Computed values

With LAK on r²SCAN geometries, we obtain for an In atom (neighbours O at 2.09, 2.14, 2.20, 2.28 and 2.31 Å; H at 1.83 Å; nearest metal Zn at 3.00 Å; 1.83 Å from the defect) at an O vacancy holding one H (charge -1; as H on metal; the missing O was bonded to 3 In and 1 Zn; nearest metals Zn at 1.7 Å, In at 2.0 Å, In at 2.3 Å, In at 2.3 Å and Zn at 3.0 Å) in a-InGaZnO<sub>4</sub> (remark: such values missed their lab check, which had only other elements; a learned potential made the glass; it may ionize in a larger cell; metals trap two of the electrons, and in HSE06 such forms are almost never as stable as charge +1) a C_Q (e²qQ/h) of ¹¹⁵In of 281 MHz and a η (EFG) of 0.38.